When Zn4TeSe2S (space group P-42m) is calculated with r²SCAN, the unit-cell parameter a is 5.703 Å, the c lattice constant is 5.724 Å, the D_calc is 5.165 g/cm3, the mean distance to the closest neighbouring atom is 2.427 Å and the average distance between Zn and its 4 nearest neighbours is 2.475 Å.